Simulation summary

Q: What does LDA give for polar orthorhombic (Pca21) HfO2 with Sr on 6.25% of the cation sites and compensating vacancies on 3.12% of the O sites, with the dopants filling adjacent cation planes in turn, normal to the polar phase's b axis (stress-free, Hf30Sr2O62 cell, uniform polarization reversal with oxygen crossing the cation planes, through Pbcm) (remark: not checked against measurements)?
A: The energy barrier for polarization reversal is 175.9 meV per formula unit, the total energy change on polarization reversal with the dopant configuration frozen is -0.2 meV per formula unit and the switched charge density along c divided by two (Ps) is 64.2 μC cm⁻².

Q: What does LDA give for the polar Pca2₁ phase of ZrO2 with 6.25 cat.% Ge ((001) film at +2% biaxial strain, one quasi-random Zr30Ge2O64 cell, uniform polarization reversal through the tetragonal structure) (remark: not checked against measurements)?
A: The energy barrier for polarization reversal is 15.4 meV per formula unit, the total energy change on polarization reversal with the dopant configuration frozen is 8.9 meV per formula unit and the switched charge density along c divided by two (Ps) is 40.6 μC cm⁻².

Task: estimate the r2SCAN result for the polar Pca2₁ phase of Hf0.5Zr0.5O2 with 3.12 cat.% Ge (stress-free, one quasi-random Zr16Hf15GeO64 cell, uniform polarization reversal through the tetragonal structure) (remark: not checked against measurements).
Answer: energy barrier for polarization reversal 35.7 meV per formula unit, total energy change on polarization reversal with the dopant configuration frozen -0.4 meV per formula unit and switched charge density along c divided by two (Ps) 47.5 μC cm⁻²

Task: estimate the r2SCAN result for ZrO2:(Ga,Nb) in the polar Pca2₁ phase, on 6.25% and 6.25% of cation sites respectively (stress-free, one quasi-random Zr28Ga2Nb2O64 cell, uniform polarization reversal through the tetragonal structure) (remark: not checked against measurements).
Answer: energy barrier for polarization reversal 18.0 meV per formula unit, total energy change on polarization reversal with the dopant configuration frozen 3.1 meV per formula unit and switched charge density along c divided by two (Ps) 45.6 μC cm⁻²

Task: estimate the r2SCAN+rVV10 result for wurtzite AlN with Lu on 33.3% of the cation sites ((0001) film at -1% biaxial strain, one quasi-random Al32Lu16N48 cell, lowest unconstrained path found for polarization reversal in 48 formula units) (remark: not checked against measurements).
Answer: energy barrier for polarization reversal 53.4 meV per formula unit

Q: What does HSE06 on r2SCAN+rVV10 geometries give for wurtzite AlN doped with 25% Sc on the cation sites ((0001) film at -2% biaxial strain, one quasi-random Al36Sc12N48 cell, lowest unconstrained path found for polarization reversal in 48 formula units) (remark: not checked against measurements)?
A: The energy barrier for polarization reversal is 82.2 meV per formula unit.

Q: What does HSE06 on r2SCAN+rVV10 geometries give for Ba-doped polar orthorhombic HfO2 (Pca2₁) with Ba on 6.25% of cation sites and charge-compensating vacancies on 3.12% of O sites (stress-free, one quasi-random Hf30Ba2O62 cell, lowest unconstrained path found for polarization reversal in 32 formula units) (remark: not checked against measurements)?
A: The energy barrier for polarization reversal is 33.1 meV per formula unit.

Task: estimate the HSE06 on r2SCAN+rVV10 geometries result for Co-doped polar orthorhombic HfO2 (Pca2₁) with Co on 9.38% of cation sites and charge-compensating vacancies on 4.69% of O sites (stress-free, one quasi-random Hf29Co3O61 cell, lowest unconstrained path found for polarization reversal in 32 formula units) (remark: not checked against measurements).
Answer: energy barrier for polarization reversal 17.9 meV per formula unit

Task: estimate the LDA result for orthorhombic Pca2_1 Hf0.5Zr0.5O2 with La and Ge on 6.25% and 3.12% of the cation sites and compensating V_O on 1.56% of the O sites (stress-free, one quasi-random Zr15Hf14La2GeO63 cell, uniform polarization reversal through the tetragonal structure) (remark: not checked against measurements; includes an atom's hop to another site).
Answer: energy barrier for polarization reversal 28.6 meV per formula unit, total energy change on polarization reversal with the dopant configuration frozen -6.4 meV per formula unit and switched charge density along c divided by two (Ps) 49.5 μC cm⁻²

Task: estimate the PBEsol result for Ce-doped o-HfO2 (Pca2₁) at 12.5% cation substitution with clustered dopants (stress-free, Hf28Ce4O64 cell, lowest unconstrained path found for polarization reversal in 32 formula units) (remark: not checked against measurements; its saddle is one of uniform reversal).
Answer: energy barrier for polarization reversal 49.2 meV per formula unit

Task: estimate the LDA result for polar orthorhombic (Pca21) ZrO2 with Ce on 6.25% of the cation sites ((001) film at 0% biaxial strain, one quasi-random Zr30Ce2O64 cell, uniform polarization reversal with oxygen crossing the cation planes, through Pbcm) (remark: not checked against measurements).
Answer: energy barrier for polarization reversal 134.2 meV per formula unit, total energy change on polarization reversal with the dopant configuration frozen -0.2 meV per formula unit and switched charge density along c divided by two (Ps) 68.5 μC cm⁻²

Task: estimate the LDA result for HfO2:(Al,Nb) in the polar Pca2₁ phase, on 12.5% and 12.5% of cation sites respectively (stress-free, one quasi-random Hf24Al4Nb4O64 cell, uniform polarization reversal with the polar and spacer layers swapping roles) (remark: not checked against measurements).
Answer: energy barrier for polarization reversal 54.6 meV per formula unit, total energy change on polarization reversal with the dopant configuration frozen 10.3 meV per formula unit and switched charge density along c divided by two (Ps) 47.5 μC cm⁻²

Q: What does PBEsol give for Sr-doped polar orthorhombic ZrO2 (Pca2₁) with Sr on 3.12% of cation sites and charge-compensating vacancies on 1.56% of O sites ((001) film at -3% biaxial strain, one quasi-random Zr31SrO63 cell, uniform polarization reversal through the tetragonal structure) (remark: not checked against measurements)?
A: The energy barrier for polarization reversal is 37.6 meV per formula unit, the total energy change on polarization reversal with the dopant configuration frozen is 30.7 meV per formula unit and the switched charge density along c divided by two (Ps) is 55.5 μC cm⁻².

Q: What does HSE06 on r2SCAN+rVV10 geometries give for HfO2 in the polar orthorhombic Pca2_1 phase ((101) film at -3% biaxial strain, uniform polarization reversal with oxygen crossing the cation planes, through Pbcm) (remark: not checked against measurements)?
A: The energy barrier for polarization reversal is 158.3 meV per formula unit.

Q: What does r2SCAN give for Ca-doped, O-deficient Pca2_1 ZrO2 with Ca on 3.12% of cation sites and O vacancies on 1.56% (charge-compensating) plus 1.56% (uncompensated) of the O sites (stress-free, one quasi-random Zr31CaO62 cell, lowest unconstrained path found for polarization reversal in 32 formula units) (remark: not checked against measurements; a path that begins at a vacancy wasn't tried)?
A: The energy barrier for polarization reversal is 30.6 meV per formula unit.

Q: What does HSE06 on r2SCAN+rVV10 geometries give for Sc-doped, O-deficient Pca2_1 HfO2 with Sc on 6.25% of cation sites and O vacancies on 1.56% (charge-compensating) plus 3.12% (uncompensated) of the O sites (stress-free, one quasi-random Hf30Sc2O61 cell, uniform polarization reversal through the tetragonal structure) (remark: not checked against measurements)?
A: The energy barrier for polarization reversal is 60.4 meV per formula unit.

Q: What does PBEsol give for Ca-doped polar orthorhombic HfO2 (Pca2₁) with Ca on 6.25% of cation sites and charge-compensating vacancies on 3.12% of O sites (stress-free, one quasi-random Hf30Ca2O62 cell, uniform polarization reversal with oxygen crossing the cation planes, through Pbcm) (remark: not checked against measurements)?
A: The energy barrier for polarization reversal is 154.2 meV per formula unit, the total energy change on polarization reversal with the dopant configuration frozen is 0.0 meV per formula unit and the switched charge density along c divided by two (Ps) is 64.5 μC cm⁻².

Q: What does LDA give for wurtzite GaN doped with 8.33% Gd on the cation sites ((0001) film at +2% biaxial strain, one quasi-random Ga44Gd4N48 cell, uniform polarization reversal through the layered hexagonal structure) (remark: not checked against measurements)?
A: The energy barrier for polarization reversal is 417.5 meV per formula unit and the total energy change on polarization reversal with the dopant configuration frozen is 0.4 meV per formula unit.

Q: What does HSE06 on r2SCAN+rVV10 geometries give for the polar Pca2₁ phase of Hf0.25Zr0.75O2 with 6.25 cat.% Ce (stress-free, one quasi-random Zr23Hf7Ce2O64 cell, uniform polarization reversal with oxygen crossing the cation planes, through Pbcm) (remark: not checked against measurements)?
A: The energy barrier for polarization reversal is 169.7 meV per formula unit.

Task: estimate the HSE06 on r2SCAN+rVV10 geometries result for Ba-doped polar orthorhombic HfO2 (Pca2₁) with Ba on 9.38% of cation sites and charge-compensating vacancies on 4.69% of O sites (stress-free, one quasi-random Hf29Ba3O61 cell, uniform polarization reversal with oxygen crossing the cation planes, through Pbcm) (remark: not checked against measurements; a more distorted form of the stress-free polar phase is lower; includes an atom's hop to another site).
Answer: energy barrier for polarization reversal 116.5 meV per formula unit

Task: estimate the LDA result for o-ZrO2 (Pca2₁, polar) with 1.56% of O sites vacant and uncompensated (stress-free, Zr32O63 cell, uniform polarization reversal with the polar and spacer layers swapping roles) (remark: not checked against measurements).
Answer: energy barrier for polarization reversal 39.0 meV per formula unit, total energy change on polarization reversal with the dopant configuration frozen 6.1 meV per formula unit and switched charge density along c divided by two (Ps) 57.3 μC cm⁻²

Q: What does r2SCAN+rVV10 give for orthorhombic Pca2_1 ZrO2 with Gd and Sc on 3.12% and 3.12% of the cation sites and compensating V_O on 1.56% of the O sites (stress-free, one quasi-random Zr30GdScO63 cell, uniform polarization reversal through the tetragonal structure) (remark: not checked against measurements)?
A: The energy barrier for polarization reversal is 31.6 meV per formula unit, the total energy change on polarization reversal with the dopant configuration frozen is 8.9 meV per formula unit and the switched charge density along c divided by two (Ps) is 49.1 μC cm⁻².

Task: estimate the r2SCAN result for wurtzite AlN doped with 8.33% Cr on the cation sites (stress-free, one quasi-random Al44Cr4N48 cell, lowest unconstrained path found for polarization reversal in 48 formula units) (remark: not checked against measurements).
Answer: energy barrier for polarization reversal 87.9 meV per formula unit

Q: What does HSE06 on r2SCAN+rVV10 geometries give for polar orthorhombic (Pca21) ZrO2 with Y on 6.25% of the cation sites and Nb on 6.25% of the cation sites (stress-free, one quasi-random Zr28Y2Nb2O64 cell, lowest unconstrained path found for polarization reversal in 32 formula units) (remark: not checked against measurements; its saddle is one of uniform reversal)?
A: The energy barrier for polarization reversal is 25.7 meV per formula unit.

Task: estimate the LDA result for wurtzite Ga0.75Sc0.25N with O on 6.25% of the anion sites and compensating vacancies on 2.08% of the cation sites (stress-free, one quasi-random Ga35Sc12N45O3 cell, uniform polarization reversal through the layered hexagonal structure) (remark: not checked against measurements).
Answer: energy barrier for polarization reversal 227.2 meV per formula unit and total energy change on polarization reversal with the dopant configuration frozen 10.1 meV per formula unit

Q: What does PBEsol give for Ca and Si co-doped wurtzite GaN (12.5% and 12.5% of cation sites, respectively) (stress-free, one quasi-random Ga36Ca6Si6N48 cell, lowest unconstrained path found for polarization reversal in 48 formula units) (remark: not checked against measurements)?
A: The energy barrier for polarization reversal is 83.8 meV per formula unit.

Task: estimate the PBEsol result for Y-doped polar orthorhombic ZrO2 (Pca2₁) with Y on 6.25% of cation sites and charge-compensating vacancies on 1.56% of O sites ((001) film at 0% biaxial strain, one quasi-random Zr30Y2O63 cell, uniform polarization reversal with oxygen crossing the cation planes, through Pbcm) (remark: not checked against measurements).
Answer: energy barrier for polarization reversal 139.1 meV per formula unit, total energy change on polarization reversal with the dopant configuration frozen 2.3 meV per formula unit and switched charge density along c divided by two (Ps) 66.5 μC cm⁻²

Task: estimate the r2SCAN+rVV10 result for wurtzite Ga0.75Sc0.25N doped with 8.33% La on the cation sites (stress-free, one quasi-random Ga32Sc12La4N48 cell, lowest unconstrained path found for polarization reversal in 48 formula units) (remark: not checked against measurements).
Answer: energy barrier for polarization reversal 74.3 meV per formula unit

Q: What does r2SCAN+rVV10 give for Sb-doped polar orthorhombic Hf0.5Zr0.5O2 (Pca2₁) with Sb on 18.8% of cation sites and charge-compensating vacancies on 4.69% of O sites (stress-free, one quasi-random Hf13Zr13Sb6O61 cell, uniform polarization reversal with oxygen crossing the cation planes, through Pbcm) (remark: not checked against measurements)?
A: The energy barrier for polarization reversal is 167.2 meV per formula unit, the total energy change on polarization reversal with the dopant configuration frozen is 58.9 meV per formula unit and the switched charge density along c divided by two (Ps) is 73.6 μC cm⁻².

Task: estimate the r2SCAN+rVV10 result for wurtzite AlN doped with 33.3% In on the cation sites ((0001) film at -3% biaxial strain, one quasi-random Al32In16N48 cell, lowest unconstrained path found for polarization reversal in 48 formula units) (remark: not checked against measurements).
Answer: energy barrier for polarization reversal 101.0 meV per formula unit

Task: estimate the HSE06 on r2SCAN+rVV10 geometries result for polar orthorhombic (Pca21) ZrO2 with La on 6.25% of the cation sites, Ge on 3.12% of the cation sites and compensating vacancies on 1.56% of the O sites (stress-free, one quasi-random Zr29La2GeO63 cell, lowest unconstrained path found for polarization reversal in 32 formula units) (remark: not checked against measurements; its saddle is one of uniform reversal).
Answer: energy barrier for polarization reversal 20.6 meV per formula unit

Task: estimate the r2SCAN+rVV10 result for polar orthorhombic (Pca21) HfO2 with Ta on 6.25% of the cation sites and N on 3.12% of the anion sites (stress-free, one quasi-random Hf30Ta2O62N2 cell, uniform polarization reversal through the tetragonal structure) (remark: not checked against measurements; the tetragonal structure is distorted).
Answer: energy barrier for polarization reversal 82.6 meV per formula unit, total energy change on polarization reversal with the dopant configuration frozen -0.7 meV per formula unit and switched charge density along c divided by two (Ps) 53.8 μC cm⁻²